Computed values

Q: What does transition-state theory on rev-vdW-DF2//r²SCAN+rVV10 give for the reaction OH* + CF3COOH → O2CCF3* + H2O on OH-terminated amorphous SiO2 (4.1 OH nm⁻²) (cell footprint 1.45 nm², gas pressure set to 10 Pa) (remark: not checked against measurements; one patch of a glass that a learned potential made; the slab has a lower form)?
A: The Arrhenius activation energy of desorption of the gaseous product (250 °C) is 0.51 eV and the log10 of the rate constant of desorption of the gaseous product in s⁻¹ (250 °C) is 10.8.

Q: What does LAK on r²SCAN geometries give for Ge-doped GaAs (F-43m, 3.4×10²⁰ cm⁻³, 1.56% of As sites substituted) (periodic dopants in the neutral charge state, lattice vectors of the r2SCAN-relaxed undoped host, spin-orbit effects omitted) (remark: not checked against measurements)?
A: The theoretical band gap of the undoped host is 1.416 eV.

Q: What does r2SCAN give for the B-N pair (B_Mg–N_O) in rock salt magnesium oxide (most stable configuration of each charge state) (remark: not checked against measurements)?
A: The relaxation volume (charge 0) is 2.9 Å³, the slope of the formation energy with tensile biaxial strain in the (001) plane (charge 0, minimum over orientations) is -59 meV/%, the slope of the formation energy with tensile biaxial strain in the (001) plane (charge 0, maximum over orientations) is -34 meV/%, the slope of the formation energy with tensile strain under uniaxial stress along [110] (charge 0, minimum over orientations) is -51 meV/% and the slope of the formation energy with tensile strain under uniaxial stress along [110] (charge 0, maximum over orientations) is 15 meV/%.

Q: What does RPBE//rev-vdW-DF2 give for MoOF4* + B* → MoOF3* + BF* on Mo(110) (remark: this method puts whole depositions too far uphill)?
A: The reaction energy (each species adsorbed separately) is -1.35 eV.